compound  system  functional  d(H_ads–W_surf), shortest [Å]  z-position of the precursor Hf relative to the top heavy atom of the undisturbed layer [Å]  Bader net charge of the adsorbate [e]
bare W(110)  tetrakis(tert-butoxo)hafnium adsorbed on a full inhibitor layer of acetylacetone (enol) (bound by Hacac → C5H7O2* + ½ H2; 2.7 per nm²), less one molecule per cell,, 1.48 nm² cell  r2SCAN+rVV10  2.89  3.4  -0.05